Calculated properties

formula, space group, system, theory, remark, surface energy σ [J/m²]
Zr2O(001) slab, "I4_1/amd, #141", -, r²SCAN, -, 1.4
La3BiO, Pm-3m, (100) surface, r2SCAN+rVV10, -, 0.8
NbGa4LiCs6S12(100) slab, "C2, #5", -, r²SCAN, -, 0.2
Ba2Pt, Pnma, (001) surface, r2SCAN+rVV10, -, 0.3
Al7As3P2S3(100) slab, "Pmc2_1, #26", -, r2SCAN+rVV10, -, 0.8
La32NTe23(121) slab, "I-4, #82", -, r2SCAN+rVV10, -, 0.9
HfGe11S24(103) slab, "P2, #3", -, r2SCAN+rVV10, may be polar, 0.6
GaIn2Rh(101) slab, "P4_2/mnm, #136", -, r2SCAN+rVV10, -, 1.1
Cd30SnSe21S11, Cm, (100) surface, r²SCAN, may be polar, 0.4
RuNiP6(110) slab, "C2/m, #12", NSP calculation, r²SCAN, -, 1.3
Al5Ni2Co2Mn(0001) slab, "R-3m, #166", -, r²SCAN, -, 1.9
MnHfSi(210) slab, "Pnma, #62", -, r²SCAN, -, 2.0
MgS, P63/mmc, (11-28) surface, r²SCAN, -, 0.8
CoBiTeO6(10-12) slab, "P-31c, #163", NSP calculation, r²SCAN, -, 1.0
Ca2LaYGa2O8, Pmc21, (120) surface, r²SCAN, -, 1.2
CuAgSrSiSe4(100) slab, "I-4, #82", -, r2SCAN+rVV10, -, 0.4
Mg6GeO8(210) slab, "Fm-3m, #225", -, r²SCAN, -, 1.7
CuSr4Li3As4(11-22) slab, "P6_3/mmc, #194", -, r2SCAN+rVV10, -, 0.9
Nb6O, C2/m, (110) surface, r²SCAN, -, 2.4
TaIrSr2O6(100) slab, "P2_1/c, #14", -, r²SCAN, -, 1.8
RuNiHf2Sb2(102) slab, "I-42d, #122", NSP calculation, r²SCAN, -, 1.8
Mn2YB2C(103) slab, "I4/mmm, #139", -, r²SCAN, -, 1.9
Mo3TaN6(20-23) slab, "P6_3/mcm, #193", -, r²SCAN, -, 2.2
FeSb8B7F64(100) slab, "Pm, #6", -, r2SCAN+rVV10, -, 0.1